Simulation summary

The (0001) surface plane of trigonal CoGa₂Se₄ in P3̄m1 was studied in r²SCAN+rVV10, where its E_surf equals 0.1 J m⁻². Zn8Te7S in F-43m was studied in DFT (r2SCAN), where its atomic volume equals 27 A^3/atom. orthorhombic Sc₃MgAl in Cmcm was studied in r²SCAN+rVV10, where its total magnetic moment per atom equals 0.2 Bohr magnetons per atom. monoclinic W₂Al₃Ge in C2 was studied in DFT (r2SCAN), where its compression modulus equals 182 GPa. The (331) surface plane of cubic ordered Cd₀.₈₇₅Zn₀.₁₂₅Te in F4̄3m was studied in r²SCAN+rVV10, where its E_surf equals 0.5 J m⁻². Within DFT (r2SCAN), the (021) surface of Cu2As2O7 in C2/c is found to have an E_surf of 0.6 J m⁻². The (1̄11) surface plane of triclinic Ca₃Al₃N₅ in P1̄ was studied in DFT (r2SCAN), where its E_surf equals 1.4 J m⁻². The (211) surface of Ta3Al2N in P4132 was studied in DFT (r2SCAN), where its work function Φ equals 3.8 eV. Within BEEF-vdW, on RPBE's structures, the (001) surface of Mn4Fe3Al in Immm is found to have an adsorption energy ΔE_H calculated with the BEEF-vdW functional of -0.55 eV, an adsorption energy ΔE_S calculated with the BEEF-vdW functional of -3.18 eV and an E_ads(H) − E_ads(S) (BEEF-vdW) of 2.63 eV. monoclinic Ba₃V₄O₁₃ in C2/c was studied in DFT (r2SCAN), where its crystallographic density Dx equals 4.05 g/cm3, its energy relative to competing phases equals 2 meV atom⁻¹ and its cohesive energy equals 6.04 eV per atom. Within DFT (r2SCAN), monoclinic LaGaTe₂ in P2₁/m is found to have a ΔHf of -1.3 eV per atom. tetragonal NdNiO₂ in P4/mmm was studied in DFT (r2SCAN) (remark: 4f moments left out), where its total magnetic moment per atom equals 0.0 Bohr magnetons per atom. Within DFT (r2SCAN), tetragonal GaBF₄ in I4̄2m is found to have a ΔHf of -2.6 eV per atom. tetragonal Ba₃PtO₄ in I4/mmm was studied in r²SCAN+rVV10, where its atomic volume equals 18 A^3/atom. orthorhombic ordered In₀.₇₅Al₀.₂₅N in Pmn2₁ was studied in DD-RSH-CAM with spin-orbit coupling, where its offset of the lowest direct gap above the band gap calculated with DD-RSH-CAM equals 0.00 eV. Within HSE06, as a correction to r²SCAN+rVV10, the (110) surface plane of chalcopyrite LiGaTe₂ (remark: about 0.3 eV less on a face of like energy) is found to have an IP_HSE06 of 5.89 eV and an electron affinity χ calculated with HSE06 of 3.39 eV. Ac4GeTe3 in Cmmm was studied in r²SCAN+rVV10, where its atomic volume equals 37 A^3/atom. Within DFT (r2SCAN), the (101̄0) surface plane of trigonal TiCrAs₂ in P3̄m1 is found to have a work function Φ of 5.0 eV. Within DFT (r2SCAN), cubic RuRh₃ in Pm3̄m is found to have an atomic volume of 14 A^3/atom. The (112̄0) surface plane of hexagonal HoGaGe in P6₃/mmc was studied in DFT (r2SCAN) (remark: perhaps lowered by a distortion), where its E_surf equals 0.7 J m⁻². Zr5TiN6 in C2/m was studied in DFT (r2SCAN), where its elongation of the crystal's equilibrium form equals 1, its equilibrium morphology flatness equals 1.001, its average surface energy of the equilibrium crystal shape equals 1.54 J m⁻², its E_form (5 nm NP) equals -1.740 eV per atom and its ECS sphericity equals 0.81. Within hybrid DFT (HSE06), triclinic YSbO₄ in P1̄ is found to have a calculated Eg of 4.3 eV. Within DFT (r2SCAN), tetragonal Ca₅Ge₃ in I4/mcm is found to have a shear modulus of elasticity of 30 GPa and a tensile modulus of 73 GPa. The (101) surface of Sc6Rh2In in Immm was studied in DFT (r2SCAN), where its E_surf equals 1.4 J m⁻².